With PBEsol on r2SCAN+rVV10 geometries, we obtain for NaCl-type CaO with 8 Zn substituted for Ca per 16 formula units (one quasi-random cell, stress-free, space group P1, pseudocubic axes a ≤ b ≤ c) (remark: not checked against measurements) an a-axis Born effective charge averaged over the Zn atoms of 2.26 e, an average Z*_bb(Zn) of 2.22 e, an avg. Zn Born effective charge (BEC, cc component) of 2.21 e, an a-axis Born effective charge averaged over the Ca atoms of 2.43 e, an average Z*_bb(Ca) of 2.42 e and an avg. Ca Born effective charge (BEC, cc component) of 2.42 e.